DFT results

* orthorhombic NiPdGe [Amm2], (010) face, 5.5 Å thin film: r²SCAN electronic density of states near the Fermi level (within about 0.2 eV) 0.423 states/eV per atom
* rhombohedral Sc4Y3N7 [R3m]: MACE-MPA-0 (machine-learned potential) C44 142.5 GPa, Poisson's ratio from the Hill-averaged bulk and shear moduli 0.192
* monoclinic Bi2In2Ni3 [C2/m]: r²SCAN electronic density of states near the Fermi level (within about 0.2 eV) 0.509 states/eV per atom
* monoclinic PdPtSi2 [Cc], Ga_Si defect (site 2 of 4), 12.5% Ga substitution: GGA-PBE electronic density of states near the Fermi level (within about 0.4 eV) 0.252 states/eV per atom